DFT results

[r²SCAN (our DFT code, cutoff ev: 700)] O/Re(0001) at +2% strain: E_ad of O at 1/4 ML coverage = -4.01 eV, E_ads(O) from 1/4 to 1/2 ML = -3.98 eV
[the mean of r²SCAN and BEEF-vdW] oxygen on a -3% strained vanadium (110) surface with a layer of molybdenum just beneath the top atomic layer (remark: a layer is far from its own lattice): E_ad of O at 1/4 ML coverage = -5.15 eV, E_ads(O) from 1/4 to 1/2 ML = -4.27 eV, surface–subsurface layer swap energy with adsorbed O = 0.56 eV atom⁻¹
[PET-MAD (a learned potential, repeats: 2x2x1)] Si hopping along Si⁰-Si³⁺-O at a Si(110)/SiO2 interface, model H (entry 17: Si-Si 2.34 Å, Si-O-Si 129°) at -3.0% strain: ΔE of the hop = -0.02 eV
[a tunnelling model on HSE06+SOC] B for Si in the film (site 4, with 3 Ti, 1 Ge and 2 Si as neighbours) at a contact of amorphous Ti0.50(Si,Ge)0.50 on Si0.5Ge0.5, wide sample 9: log base 10 of the area-specific contact resistance in Ω cm² = -9.02
[kinetic Monte Carlo on r²SCAN (VASP)] O/Zr(0001) (147 L O2 at 400 K): O coverage = 0.87 ML
[HSE06 hybrid DFT] F jump along O–Si⁴⁺–O in Si(111)/SiO2 interface model A strained by -2.4% with a net charge of -1 (around 16, Si–O–Si bond angles of 139° and 152°) (remark: the structure didn't stay intact): formation energy ΔE_f w.r.t. the atom in c-Si and a host carrying the same net charge = -0.68 eV
[the mean of r²SCAN and BEEF-vdW] oxygen on Ta(110), after 30 L of O2 at 400 K (remark: a saddle wasn't confirmed): E_ads of the last O atoms = -4.08 eV, ⟨E_ads(O)⟩ = -4.72 eV
[r2SCAN meta-GGA] C_Ge at the a-Ti0.62(Si,Ge)0.38/Si0.5Ge0.5 contact (plane 2, site 3, 2 Ge + 2 Si neighbours, sample 1): dopant-induced volume change = -18.9 Å^3, energy retained once the dopant has been removed = 0.49 eV, abs(ΔV) remaining after removal of the dopant = 1.6 Å^3
[r2SCAN meta-GGA] O-doped Mo Σ7(123) GB (interstitial positions 1 and 3 occupied): grain-boundary free volume = 0.769 Å, RA product = 1.409 fΩ m²
[LDA (SIESTA, on a learned potential's structure, single-ζ)] Σ5(210) boundary in Cu with co-segregated C (interstitial position 2) and S (open substitutional position): RA product = 0.801 fΩ m²
[r²SCAN (our DFT code, on VASP's structure)] P for Si in plane 4 (site 2, with 4 Si as neighbours) at a contact of amorphous Co0.50Si0.50 on Si, sample 1: segregation energy E_seg from the bulk = -0.63 eV, electron barrier height shift = -0.550 eV
[r2SCAN meta-GGA] Cu Σ7(123) GB with one vacancy at the expanded site and one at the compressed site: grain boundary segregation energy per defect = -1.16 eV, grain boundary energy = 0.98 J/m^2, grain-boundary free volume = 0.268 Å, RA product = 0.156 fΩ m²
[r2SCAN meta-GGA] B-on-Si defect in atomic layer 2 (site 5, next to 4 Si atoms) of the Si/amorphous Ti0.50Si0.50 junction, wide sample 6: dopant-induced volume change = -13.4 Å^3, energy retained once the dopant has been removed = 0.0012 eV, abs(ΔV) remaining after removal of the dopant = 0.046 Å^3
[r2SCAN meta-GGA] (11-24) Ru GB with C solute in interstitial void 2: grain boundary segregation energy per defect = -1.38 eV, grain boundary energy = 1.26 J/m^2, grain-boundary free volume = 0.514 Å, RA product = 0.591 fΩ m²
[HSE06+SOC] As-doped a-Ti0.50Si0.50/Si contact sample 7 (dopant on Si site 3, layer 1, coordination: 4 Ti + 2 Si): segregation energy E_seg from the bulk = -1.29 eV, electron barrier height shift = -0.038 eV
[the mean of r²SCAN and BEEF-vdW] O/Re(1 ML)/Ir(111) (ε = +2%): E_ad of O at 1/4 ML coverage = -3.55 eV, E_ads(O) from 1/4 to 1/2 ML = -3.42 eV, adsorption energy of oxygen on increasing the coverage from 1/2 to 1 ML = -3.11 eV, work function at 1/4 ML relative to the clean surface = -0.07 eV, surface-normal vibrational wavenumber of O at 1/4 ML = 524 1/cm, surface–subsurface layer swap energy with adsorbed O = 0.33 eV atom⁻¹
[HSE06 (our DFT code, free layers: 2, layers: 4)] oxygen on a monolayer of Mo on Rh on Ir(111): E_ad of O at 1/4 ML coverage = -4.45 eV, E_ads(O) from 1/4 to 1/2 ML = -4.31 eV, work function at 1/4 ML relative to the clean surface = -0.24 eV
[HSE06 hybrid DFT] Li atom migrating along Si(0)–Si(II)–O in Si(001)–SiO2 interface model A (entry 10, 2.37 Å Si–Si bond, 138° Si–O–Si angle) strained by +6.0%: ΔE of the hop = -0.600 eV, energy barrier for the hop = 0.16 eV
[HSE06 hybrid DFT] B hop via Si2+–O–Si4+ (Si(001)/SiO2 interface, model B, crossing 29, θ(Si–O–Si) = 160°): ΔE_f referenced to the same atom in the Si crystal = 3.49 eV, ΔE of the hop = -0.01 eV, energy barrier for the hop = 0 eV
[r²SCAN (VASP, on a learned potential's structure)] O making the Si(0)-Si(+3)-O diffusion jump at the (111)-oriented Si/SiO2 boundary (structural model E, entry no. 50, 2.34 Å Si-Si bond, 136° Si-O-Si angle): ΔE_f referenced to the same atom in the Si crystal = -0.79 eV
[PET-MAD (a learned potential)] Si hopping along CH2(for O)-Si⁴⁺-O at a Si(001)/SiO2 interface, model B (around 19: Si-O-Si 145° and 144°): ΔE of the hop = 1.93 eV
[r²SCAN (VASP, unrelaxed, k points: 4, spin orbit: False)] Sn substituting for Ge in plane 1 at the interface of amorphous Ni0.50(Si,Ge)0.50 on Si0.5Ge0.5 (site 3, with 1 Ni, 1 Ge and 2 Si neighbors, sample 2): segregation energy E_seg from the bulk = -0.25 eV, electron barrier height shift = -0.006 eV
[kinetic Monte Carlo on r²SCAN (VASP, runs: 64)] O/Mo(110) (56 L O2 at 300 K): O coverage = 0.65 ML
[r²SCAN (our DFT code, cutoff ev: 600, free layers: 2, k points: 12, layers: 4)] O/Pt(111) at +2.4% strain: E_ad of O at 1/4 ML coverage = -1.47 eV
[r2SCAN meta-GGA] Ru (21-30) GB with O_i (site 1) + C_i (site 2): grain boundary segregation energy per defect = -1.60 eV, grain boundary energy = 0.2 J/m^2, grain-boundary free volume = 0.551 Å
[r²SCAN (VASP, unrelaxed, k points: 2)] P for Si in plane 1 (site 3, with 2 Ni and 2 Si as neighbours) at a contact of amorphous Ni0.50Si0.50 on Si, sample 2: segregation energy E_seg from the bulk = -0.55 eV, electron barrier height shift = -0.280 eV
[HSE06+SOC] Sb substituting for Si in plane 4 (site 1, 4 Si neighbors) at the a-Mo0.33Si0.67/Si interface, sample 2: segregation energy E_seg from the bulk = -0.66 eV, electron barrier height shift = -0.805 eV
[the mean of r²SCAN and BEEF-vdW] oxygen on a monolayer of Pd on Ru(0001): E_ad of O at 1/4 ML coverage = -0.74 eV, E_ads(O) from 1/4 to 1/2 ML = -0.12 eV, adsorption energy of oxygen on increasing the coverage from 1/2 to 1 ML = 1.15 eV, work function at 1/4 ML relative to the clean surface = 0.97 eV, surface-normal vibrational wavenumber of O at 1/4 ML = 458 1/cm, surface–subsurface layer swap energy with adsorbed O = -0.12 eV atom⁻¹
[PET-MAD (a learned potential)] Σ13(510) grain boundary in W with S at both interstitial site 3 and the tight substitutional site, in a 2-fold supercell: grain boundary segregation energy per defect = -2.01 eV, grain boundary energy = 0.96 J/m^2, grain-boundary free volume = 0.773 Å
[r2SCAN meta-GGA] Σ5(310) GB in Co with interstitial S at site 1: grain-boundary free volume = 0.577 Å, RA product = 1.247 fΩ m²
[r2SCAN meta-GGA] In substituting for Si in plane 3 (site 2, 4 Si neighbors) at the a-Ti0.50Si0.50/Si interface, sample 1: dopant-induced volume change = 5.67 Å^3, energy retained once the dopant has been removed = 6e-05 eV, abs(ΔV) remaining after removal of the dopant = 0.030 Å^3
[HSE06 (VASP)] O2 on Ni(111) precovered with 1/2 ML O: O2 dissociation energy barrier ΔE‡ = 2.78 eV, adsorption energy of dissociatively adsorbed O2 = 0.66 eV, work function of the surface before the arrival of O2 = 6.93 eV